Simulation summary

Zr$_{2}$SeS$_{3}$, sheet by PBE => ionisation energy 6.16 eV